Q: What does r2SCAN meta-GGA give for Sr₈Cu₂Au (space group C2/m)?
A: The N(E_F) is 0.74 per eV per atom.

Task: estimate the r2SCAN meta-GGA result for La₂Pt₃In₅ (space group Cmc2₁).
Answer: N(E_F) 0.56 per eV per atom

Task: estimate the r2SCAN meta-GGA result for SrIrGa₃Al (space group Pmma).
Answer: N(E_F) 0.24 per eV per atom

Task: estimate the r2SCAN meta-GGA result for Ti4GaPN2 (space group P-6m2).
Answer: N(E_F) 0.32 per eV per atom